Computed values

crystal  symmetry  case  method  remark  result
LaNi<sub>4</sub>Ag  F-43m, No. 216  -  r2SCAN  -  mass density 9.01 g cm⁻³; E<sub>compound</sub> − E<sub>competing</sub> phases 87 meV per atom; E<sub>coh</sub> per atom 4.37 eV atom⁻¹; electronic density of states at the Fermi level N(E<sub>F</sub>) 0.64 per eV per atom
TlMgP<sub>3</sub>O<sub>9</sub>  P-6c2, No. 188  -  r2SCAN  -  ΔE<sub>f</sub> -2.38 eV atom⁻¹
InP doped with cadmium to a concentration of 1.2×10¹⁵ cm⁻³ at a strain of +0.52%  -  -  VASP (r2SCAN)  -  binding energy 43.0 meV; rms radius r<sub>rms</sub> 2.39 nm; carrier freeze-out point 80.8 K
RbBiRh<sub>2</sub>O<sub>6</sub>  R-3, No. 148  -  r2SCAN  -  volume per atom 17.5 Å³/atom
Y<sub>2</sub>Te<sub>2</sub>S  Immm, No. 71  -  HSE06  -  calculated minimum direct band gap 0.99 eV
PrAlO<sub>3</sub>  R-3c, No. 167  -  r2SCAN  -  mass density 6.69 g cm⁻³; E<sub>compound</sub> − E<sub>competing</sub> phases -98 meV per atom
Ba<sub>2</sub>YFeO<sub>6</sub>  Fm-3m, No. 225  -  r2SCAN+U  -  volume per atom 13.8 Å³/atom
BaPt<sub>2</sub>  P6/mmm, No. 191  -  PBE  -  net spin moment 0.00 Bohr magnetons per atom
LiB2PS2  I-4m2  -  r2SCAN+rVV10  -  mass density 2.50 g cm⁻³; E<sub>compound</sub> − E<sub>competing</sub> phases 108 meV per atom; E<sub>coh</sub> per atom 4.66 eV atom⁻¹
Yb<sub>2</sub>Th<sub>8</sub>Co<sub>5</sub>Ni<sub>3</sub>  Pmm2, No. 25  -  r2SCAN+rVV10  -  volume per atom 21.7 Å³/atom
CaYNi4  F-43m  -  r2SCAN  -  ΔE<sub>f</sub> -0.24 eV atom⁻¹
Ca<sub>6</sub>AlSbO<sub>2</sub>(100) surface  Fm-3m, No. 225  -  r2SCAN  -  surface energy σ 0.91 J/m^2
Li<sub>2</sub>PtBi(110) surface  F-43m, No. 216  -  r2SCAN+rVV10  -  surface energy σ 0.73 J/m^2
PrPtP  P-6m2, No. 187  -  r2SCAN  -  mass density 9.80 g cm⁻³; E<sub>compound</sub> − E<sub>competing</sub> phases -97 meV per atom; electronic density of states at the Fermi level N(E<sub>F</sub>) 0.50 per eV per atom
GaSe, doped with 10^18.2 cm⁻³ Cd and 10^20.5 cm⁻³ Te, grown at 900 °C with anion share 1  -  -  VASP (PBEsol with hybrid band edges)  -  log₁₀ of the valence-band hole concentration in cm⁻³ 16.68; acceptor transition level relative to the VBM 0.177 eV; base-10 logarithm of the equilibrium solubility in cm⁻³ 17.96; chemical potential excess over saturation 0.102 eV
CrIr<sub>3</sub>  Pm-3m, No. 221  NM calculation  PBE  -  mass density 18.90 g cm⁻³; E<sub>coh</sub> per atom 6.71 eV atom⁻¹; electronic density of states at the Fermi level N(E<sub>F</sub>) 1.12 per eV per atom
Tl<sub>2</sub>BaF<sub>4</sub>  I4/mmm, No. 139  -  r2SCAN+rVV10  -  net spin moment 0.00 Bohr magnetons per atom
Ba<sub>5</sub>Ge<sub>3</sub>H  I4/mcm, No. 140  -  r2SCAN+rVV10  -  mass density 5.10 g cm⁻³; E<sub>compound</sub> − E<sub>competing</sub> phases 12 meV per atom; E<sub>coh</sub> per atom 3.53 eV atom⁻¹; electronic density of states at the Fermi level N(E<sub>F</sub>) 0.64 per eV per atom
MgTiF6  R-3  -  r2SCAN  -  self-trapped hole (STH) binding energy 1.78 eV; position of the hole polaron level relative to the valence band edge 4.21 eV; activation energy for hole hopping 0.34 eV
Ba<sub>2</sub>PI  R-3m, No. 166  -  r2SCAN+rVV10  -  volume per atom 39.9 Å³/atom
LaAu  Fm-3m, No. 225  -  PBE  -  mass density 9.13 g cm⁻³; E<sub>compound</sub> − E<sub>competing</sub> phases 127 meV per atom; E<sub>coh</sub> per atom 4.34 eV atom⁻¹; electronic density of states at the Fermi level N(E<sub>F</sub>) 1.62 per eV per atom
MgCuGa  Cmcm, No. 63  -  r2SCAN  -  volume per atom 15.2 Å³/atom
NbN on nitride planes Al·Al·Al·Al·Al·Al·Al on GaN at −2.4% strain, In in channel plane 2  -  -  PBEsol  planes in order from the GaN  2DEG sheet density 17.6 10¹²/cm²; avg. barrier height 1.78 eV; minimum buckling height of the nitride planes 0.60 Å; 2DEG depth 3.62 Å; sub-band splitting 1.06 eV
Heusler YCu<sub>2</sub>In  -  -  PBE  -  mass density 7.46 g cm⁻³; E<sub>compound</sub> − E<sub>competing</sub> phases 28 meV per atom; E<sub>coh</sub> per atom 3.72 eV atom⁻¹; electronic density of states at the Fermi level N(E<sub>F</sub>) 0.37 per eV per atom
NpSiTe  P2<sub>1</sub>/m, No. 11  -  r2SCAN  -  volume per atom 25.7 Å³/atom
LaTi2Rh2  P4/nmm  -  r2SCAN  -  calculated band gap 0.00 eV
Si(O)(O)–O–Si dimer capped with HO on the left and Br on the right (+1% strain)  -  -  PBE  -  strain and steric energy penalty 0.28 eV per dimer; ionization energy 5.05 eV
LaRhGe  Pmmn  (001) surface  r2SCAN+rVV10  -  surface energy σ 0.66 J/m^2
Ca<sub>4</sub>Cu<sub>3</sub>Si<sub>3</sub>  P2<sub>1</sub>/m, No. 11  -  r2SCAN  -  mass density 3.32 g cm⁻³; E<sub>compound</sub> − E<sub>competing</sub> phases 10 meV per atom; E<sub>coh</sub> per atom 3.82 eV atom⁻¹; electronic density of states at the Fermi level N(E<sub>F</sub>) 0.29 per eV per atom
LiAsF<sub>6</sub>(101) surface  P4<sub>2</sub>/m, No. 84  -  r2SCAN+rVV10  -  surface energy σ 0.18 J/m^2
C15 LaRu<sub>2</sub>  -  -  PBEsol  -  mass density 10.32 g cm⁻³; electronic density of states at the Fermi level N(E<sub>F</sub>) 1.27 per eV per atom
Rh3PbGe2  P21/c  (100) surface  RPBE  -  RPBE adsorption energy of H -0.16 eV; CH<sub>3</sub> adsorption energy using the revised PBE functional of Hammer, Hansen and Nørskov 1.17 eV; relative adsorption energy E<sub>ad</sub>(H) − E<sub>ad</sub>(CH<sub>3</sub>) at the RPBE level -1.33 eV